Computed values

| formula | symmetry | case | functional | remark | result |
|---|---|---|---|---|---|
| Y₂Pt₂Sn | No. 127 | - | TM | doubtful: it includes the strain energy of another functional's geometry | E_f -1.09 eV per atom |
| NbRh | - | (101) film, about 11 Å thick, with Zr for the outermost Nb | DFT (r2SCAN) | - | density of states N(E) averaged over approximately EF ± 0.2 eV 0.795 states/eV per atom |
| BaGa4Al3 | P4/mmm | Zn substituting for Al (8-fold site), 8.33% Zn | hybrid DFT (HSE06) | - | density of states N(E) averaged over approximately EF ± 0.4 eV 0.245 states/eV per atom |
| K4MnBr6 | R-3c | - | vdW-DF2 | - | largest atomic spin magnetic moment 4.382 μ_B |